Task: estimate the DD-r2SCAN result for aluminum on the zirconium site paired with tantalum on the hafnium site in ordered Hf₀.₅Zr₀.₅O₂ (space group Pc) (an ordered alloy, in its lowest form at each charge) (remark: not checked against measurements).
Answer: relaxation volume (charge state -2, electron reservoir at the VBM) 1.2 Å^3, relaxation volume at charge -2, Fermi level at the bottom of the conduction band -3.1 Å^3, dE_f/dε_∥ ((001) biaxial strain, tension positive, charge state -2, EF = E_VBM) -18 meV/% and dE^f/dε under [100] uniaxial tension, charge state -2, EF = EV 7 meV/%

Q: What does r2SCAN give for magnesium on the titanium site paired with a vacancy on the oxygen sublattice in antiferrodistortive O₃SrTi (charge 0, on the O site with 2 Ti at 1.96 Å and 4 Sr at 2.76 Å, atom: Mg with 5 O at 1.93 to 2.00 Å, part of the defect)?
A: The ground-state q_Bader(Mg) is 1.66 e.

Q: What does HSE06 on r2SCAN geometries give for an O atom (bonded to 1 In, 1 Ga and 1 Zn; 3.78 Å from the defect) at an O vacancy holding two H (charge 0; as two H on metals; the missing O was bonded to 3 In and 1 Zn; nearest metals Zn at 2.3 Å, In at 2.3 Å, In at 2.4 Å, In at 2.5 Å and In at 3.0 Å) in amorphous In-Ga-Zn oxide (In:Ga:Zn = 1:3:6) (remark: such values missed their lab check; a learned potential made the glass)?
A: The C_Q(¹⁷O) is 4.99 MHz.

Q: What does HSE06 on r2SCAN+rVV10 geometries give for t-phase Hf₀.₅Zr₀.₅O₂ (P42/nmc) with 12.5% Al (cation-site basis) and 3.12% compensating O vacancies (O-site basis) (clamped to the polar phase's (001) plane at 0% biaxial strain, in its own lowest orientation, one quasi-random Hf14Zr14Al4O62 cell) (remark: the same calculation in r2SCAN+rVV10 missed its lab check; a more distorted form of the stress-free polar phase is lower; the tetragonal cell is distorted, and is tetragonal only on average)?
A: The total energy difference with respect to the Pca2_1 ferroelectric film is -51.4 meV per formula unit.

Q: What does r2SCAN give for Ge on Si's site next to N on Si's site in diamond cubic Si (space group Fd-3m) (net spin 1 μB at charge 0 and 0 μB at charge -1) (remark: such values missed their lab check)?
A: The Franck–Condon relaxation energy in charge state 0 after a vertical transition from charge state -1 is 0.26 eV, the Huang–Rhys factor for lattice relaxation after the charge-state change -1 → 0, evaluated in charge state 0 is 15, the effective vibrational energy ħΩ of the charge 0 state along the 0/-1 configuration coordinate is 17 meV, the Franck–Condon relaxation energy in charge state -1 after a vertical transition from charge state 0 is 0.17 eV, the Huang–Rhys factor for lattice relaxation after the charge-state change 0 → -1, evaluated in charge state -1 is 11 and the effective vibrational energy ħΩ of the charge -1 state along the 0/-1 configuration coordinate is 16 meV.

Q: What does r2SCAN give for missing O atom with N added, near the boundary of amorphous Al₂O₃ on amorphous InGaZn₄O₇ (6.4 Å into the amorphous InGaZn4O7 from interface 1) (remark: one site in one model; the glass itself may hold the carrier; the passivant doesn't stay bonded at the defect; a nearby site is lower; a lower state of another sort isn't counted; includes a wider rearrangement of the stack; the same calculation in HSE06 missed its lab check)?
A: The thermodynamic charge-state transition energy (+5/+3) measured from the valence band top of amorphous InGaZn₄O₇ is 0.27 eV and the thermodynamic charge-state transition energy (+5/+2) measured from the valence band top of amorphous InGaZn₄O₇ is 0.32 eV.

Q: What does G0W0@ωB97X-D3(BJ)//ωB97X-D3(BJ) give for gaseous Sc(OEt)3 (name: triethoxoscandium) (remark: not checked against measurements)?
A: The EB of occupied level 1 (numbered from the HOMO, degenerate levels grouped) is 9.5 eV, the EB of occupied level 2 (numbered from the HOMO, degenerate levels grouped) is 9.9 eV, the EB of occupied level 3 (numbered from the HOMO, degenerate levels grouped) is 10.2 eV, the EB of occupied level 4 (numbered from the HOMO, degenerate levels grouped) is 13.1 eV, the EB of occupied level 5 (numbered from the HOMO, degenerate levels grouped) is 13.4 eV and the EB of occupied level 6 (numbered from the HOMO, degenerate levels grouped) is 14.0 eV.

Q: What does r2SCAN molecular dynamics give for the recoil ejection of N from the surface of free h-BN monolayer in vacuum (kick along the outward normal to the N atom, which has 3 N-B bonds to the surface and is outermost, 4.06 nm² cell at 0 K, one trajectory after a recoil of 20.66 eV)?
A: The increase in potential energy at t = 3.23 fs is 1.37 eV, the increase in potential energy at t = 6.7 fs is 5.18 eV, the increase in potential energy at t = 10.05 fs is 8.46 eV, the increase in potential energy at t = 15.08 fs is 11.55 eV, the increase in potential energy at t = 21.88 fs is 15.03 eV and the increase in potential energy at t = 29.51 fs is 16.63 eV.

Task: estimate the HSE06 on r2SCAN geometries result for an O atom (bonded to 2 Ga and 1 Zn; 3.83 Å from the defect) at interstitial H (charge +1; as a hydroxyl; nearest metals Zn at 2.4 Å, Zn at 2.5 Å, Ga at 2.6 Å, Zn at 2.7 Å and Ga at 3.0 Å) in amorphous Ga-Zn oxide (Ga:Zn = 2:1) (remark: such values missed their lab check; a learned potential made the glass; includes a lasting rearrangement of the glass).
Answer: C_Q(¹⁷O) 5.11 MHz

Task: estimate the HSE06-D3(BJ)//r2SCAN+rVV10 result for the reaction NH3(g) → NH2* + H* (dissociative adsorption; NH2 goes to the In atom and H to the P atom) at two bonded surface atoms (bare In and bare P) on pristine InP(110) (1.47 nm² cell) (remark: r2SCAN+rVV10 missed its lab check on barriers).
Answer: activation energy Ea measured from the adsorbed state 2.16 eV, ΔE‡ relative to separated reactants 0.89 eV and barrier ΔE‡ to the back reaction 0.19 eV

Task: estimate the HSE06 ΔSCF result for a Ge atom (bonded to 3 Si at 2.39 to 2.59 Å and 1 Ge at 2.51 Å; 2.1 Å from the defect's centre; 2.1 Å into the Si0.5Ge0.5 from the interface) at a Ge vacancy (charge -2; 0.7 Å into the Si0.5Ge0.5 from the interface) in a stack of epi-Si₀.₅Ge₀.₅ on (001) Si with no strain relaxation (remark: atoms' shifts narrowly missed their lab check; one small model of the interface).
Answer: Ge 2p core-level shift relative to the same atom in the defect-free structure -0.79 eV

Task: estimate the LAK ΔSCF on r2SCAN geometries result for a metal with a share of the trapped electrons at an O vacancy holding one H (charge -1; with two electrons trapped on metals) in amorphous In-Ga-Zn oxide (In:Ga:Zn = 1:2:1) (remark: not checked against measurements; a learned potential made the glass; without the cell's charged background, about 0.2 eV higher per unit of positive charge; some sites may ionize in a larger cell; some sites aren't minima in HSE06; some sites include a lasting rearrangement of the glass; most sites are probably less stable than at charge +1).
Answer: mean shift in In 3d core-electron binding energy (ΔCEBE) across the 3 sites whose first coordination shell is 3 O, measured from the In average in the defect-free film -0.66 eV, mean shift in In 3d core-electron binding energy (ΔCEBE) across the 13 sites whose first coordination shell is 4 O, measured from the In average in the defect-free film -0.49 eV and mean shift in In 3d core-electron binding energy (ΔCEBE) across the 3 sites whose first coordination shell is 5 O, measured from the In average in the defect-free film -0.59 eV